First-principles data

Si(100)-(2×1) with mixed OH/H termination, one OH and one H on every dimer, all OH on a common side of the row, etch step (*Si)2(*SiH)Si(OH) + H2O(g) + H2O(g) → (*Si)2Si(OH)2 + *SiH2 + H2O(g) (H2O breaking the Si-Si dimer bond, with a second H2O as the proton's relay), 1.18 nm² cell
functional: transition-state theory on rev-vdW-DF2//r2SCAN+rVV10
remark: r2SCAN+rVV10 missed its lab check on barriers; a higher saddle may lie on the way
log10 of the rate constant of crossing the barrier in s⁻¹ (from the adsorbed state, 25 °C): -14.5
log10 of the rate constant of crossing the barrier in s⁻¹ (from the adsorbed state, 250 °C): -3.2
log10 of the rate constant of crossing the barrier in s⁻¹ (from the adsorbed state, 600 °C): 2.7

OH-terminated α-cristobalite SiO2(101), 4.9 single SiOH/nm², reaction O-SiH(NMe2)2* + H2O + H2O → O-SiH(NMe2)(OH)* + HNMe2 + H2O (co-reactant's ligand exchange; following O-H* + SiH(NMe2)3 → O-SiH(NMe2)2* + HNMe2; the grafted Si is bonded to one O of the surface), 1.63 nm² cell
functional: transition-state theory on ωB97M-V//r2SCAN+rVV10 with a CCSD(T) cluster correction
remark: r2SCAN+rVV10 missed its lab check on barriers; the products lie above the transition state
log10 of the rate constant of crossing the barrier in s⁻¹ (from the adsorbed state, 100 °C): -4.0
log10 of the rate constant of crossing the barrier in s⁻¹ (from the adsorbed state, 200 °C): -1.0
log10 of the rate constant of crossing the barrier in s⁻¹ (from the adsorbed state, 300 °C): 1.0
log10 of the rate constant of crossing the barrier in s⁻¹ (from the adsorbed state, 400 °C): 2.4